Simulation summary

Task: estimate the r2SCAN on r2SCAN+rVV10 geometries result for the reaction P=O + H2O → P(OH)-OH of one molecule with one P=O bond in B/P co-doped amorphous silica (3 B and 2 P per 14 Si, Si28B6P4O75 supercell) (average of 3 typical bonds) (remark: barely checked against measurements; the glass is a bond-switching model; probably about 0.2 eV too low, to judge by coupled cluster on molecules; at some sites it includes the molecule's move from another atom, where it may react more easily).
Answer: activation energy Ea from the lowest-energy pre-reaction state at the bond 1.58 eV

Q: What does HSE06 on r2SCAN geometries give for P-doped 3C-SiC (F-43m) with 3.12% of the C sites substituted (1.5×10²¹ cm⁻³) (periodic dopants in charge state q = 0, undoped lattice parameters from r2SCAN, w/o SOC) (remark: not checked against measurements)?
A: The rms electron–impurity matrix element times supercell volume at momentum transfer 1.44 Å⁻¹, 0.00 eV from the band edge is 77 eV Å³.

Task: estimate the r²SCAN result for N_O–Si_Ga in indium gallium zinc oxide [P2/m, monoclinic] (Ga and Zn ordered in rows, charge 0, C1 symmetry, atom: the defect's N, with 1 Si, 1 Ga and 2 Zn as neighbours).
Answer: highest local vibrational mode (LVM) frequency with only this atom allowed to move 806 cm⁻¹, middle principal Einstein frequency of the atom with the rest of the lattice held fixed 584 cm⁻¹ and Einstein wavenumber along the softest principal axis (all other atoms fixed) 449 cm⁻¹

Q: What does rev-vdW-DF2 give for the reaction Al(CH3CH(CH2)CH3)I* → Al(CH3CH(CH2)CH3)* + I* on Al-terminated Al3Ta(110) (remark: this method puts whole depositions too far uphill)?
A: The surface reaction energy ΔE, each adsorbate in its own cell is 0.31 eV.

Q: What does r2SCAN with a full core hole give for an O atom (neighbours Ga at 1.84 Å (which has 4 O), Zn at 1.87 Å (4 O), In at 2.15 Å (5 O)) in amorphous In-Ga-Zn-O (In:Ga:Zn = 4:1:1) (pristine structure from quench run 4, 1 eV line broadening, absolute energy scale set by the measured peak of ZnO) (remark: such values missed their lab check; a learned potential made the glass)?
A: The X-ray absorption onset E_onset at the O K edge (0.25 Mb criterion) is 532.05 eV, the intensity-weighted mean energy of the O K-edge absorption (528–548 eV) is 538.74 eV, the O K-edge XAS peak position (1st of 3 peaks) is 533.3 eV, the O K-edge photoabsorption peak location (no. 2 of 3) is 535.0 eV and the energy of the 3rd of 3 peaks in the O K-edge XAS spectrum is 547.2 eV.

Task: estimate the B3LYP-D4/C-PCM result for the second transition state in the aqueous cleavage of the Hf-N bond of Hf(OH)3-NHHf(OH)3 (a cluster model of the oxidised surface of a nitride of Hf) by HF2⁻ (3 further explicit waters, etchant at 1 mol/L, a path on which the metal first binds the new group; at this point: Hf-N breaks).
Answer: r(Hf–N_leaving) 3.315 Å and imaginary frequency magnitude 46 cm⁻¹

Q: What does transition-state theory on optB88-vdW//r2SCAN+rVV10 give for the reaction Ru(tmm)(CO)3 → Ru(tmm)(CO)2* + CO (Ru(tmm)(CO)3 = tricarbonyl(trimethylenemethane)ruthenium) at a full inhibitor layer of butanal (bound by butanal + H* → C4H9O*; 3.0 per nm²), less one molecule per cell, on hydroxylated m-ZrO2(-111) slab carrying 4.5 bridging OH per nm² (surface cell area 1.33 nm², p = 10 Pa) (remark: not checked against measurements; with estimated vibrations)?
A: The Arrhenius parameter Ea for the rate constant from the adsorbed state at 250 °C is 1.84 eV, the base-10 logarithm of the unimolecular rate constant from the adsorbed state in s⁻¹ at 250 °C is -4.7, the log10 of the back-reaction rate constant in s⁻¹ at 250 °C is 11.5 and the log10 of the reaction probability per surface collision at 250 °C is -12.7.

Task: estimate the PBEsol (partly with r2SCAN force constants) + T-matrix and Boltzmann transport result for a bismuth-on-aluminum substitution in alpha-alumina (uncharged defects at 1E20/cm3, mean over crystal directions) (remark: the same calculation in r2SCAN missed its lab check; may not be converged in the phonon mesh).
Answer: LTC at 300 K with the defect modelled solely by its mass difference ΔM 25.5 W m⁻¹ K⁻¹ and κL (300 K, defect IFC perturbation only) 29.2 W m⁻¹ K⁻¹

Q: What does transition-state theory on optB88-vdW//r2SCAN+rVV10 give for the reaction [C2H3O2]* + MoOF4 → F* + [C2H3O2]MoOF3* at a full inhibitor layer of acetic acid (bound by AcOH → C2H3O2* + ½ H2; 5.6 per nm²) on clean (100)-oriented TiN surface (surface cell area 1.78 nm², p = 10 Pa) (remark: not checked against measurements; each molecule is taken to wait as the bound ion; with estimated vibrations)?
A: The log10 of the back-reaction rate constant in s⁻¹ at 400 °C is 8.8.

Q: What does LAK ΔSCF on r2SCAN geometries give for a Zn atom (neighbours O at 1.91, 1.93, 1.98 and 2.03 Å; nearest metal In at 3.05 Å; 2.22 Å from the defect) at interstitial H (charge +1; as a hydroxyl; nearest metals Zn at 2.2 Å, In at 2.6 Å, In at 2.7 Å, In at 2.8 Å and In at 2.9 Å) in amorphous In-Ga-Zn-O (In:Ga:Zn = 10:1:1) (remark: not checked against measurements; a learned potential made the glass; without the cell's charged background, about 0.2 eV higher per unit of positive charge)?
A: The core-electron binding energy shift ΔCEBE of Zn 2p from the Zn mean in the defect-free film is 0.14 eV.

Task: estimate the r2SCAN+rVV10 result for wurtzite AlN with B on 16.7% of the cation sites (stress-free, one quasi-random Al40B8N48 cell) (remark: this method missed its lab check).
Answer: electromechanical coupling factor kt² 3.7 %

Q: What does ωB97M-V//ωB97X-D3(BJ) give for the gas-phase dissociation WCpH⁻ → WH⁻ + Cp (remark: not checked against measurements)?
A: The D(0 K) is 3.92 eV.